Calculated properties

| crystal | symmetry | method | remark | result | expt. |
|---|---|---|---|---|---|
| CrPtS$_4$ | P2/m | rVV10 | - | a 5.103 Å; cell length b 3.549 Å; unit-cell parameter c 6.086 Å; calculated density 5.654 g/cm3; mean nearest-neighbour distance 2.400 Å; ∠(a, c) of the conventional cell 90.31 ° | - |
| TiWS$_2$Se$_2$ | P$\bar{6}$m2 | PBE+D3(BJ) | - | V/N 19.0 Å3/atom | - |
| LiHg$_3$O$_2$ | R$\bar{3}$m | SevenNet-l3i5 (machine-learned potential) | without LO-TO splitting | highest optical phonon frequency at Γ 744 cm-1 | - |
| Lu$_2$FeB$_4$ | Ibam | GGA-PBE | - | formation energy from the elements 0.01 eV atom⁻¹ | - |
| Ca$_2$BiTaO$_6$ | P2$_1$/c | LAK | - | computed lowest direct bandgap 0.455 eV | - |
| SrZn5 | P6/mmm | GGA-PBEsol | - | calculated density 6.445 g/cm3; mean nearest-neighbour distance 2.701 Å; a 5.429 Å; unit-cell parameter c 4.185 Å; ⟨d⟩ from the Sr site to its 18 NNs 3.329 Å | a = 5.549, c = 4.283 Å (D2d) |
| L12 NaPb$_3$ | - | vdW-DF-cx | - | density of states within about 0.2 eV of the Fermi energy 0.514 states/eV per atom | - |
| SnNb$_3$C$_2$Ge$_2$ | P3m1 | DFT-LDA | - | density of states within about 0.2 eV of the Fermi energy 0.724 states/eV per atom | - |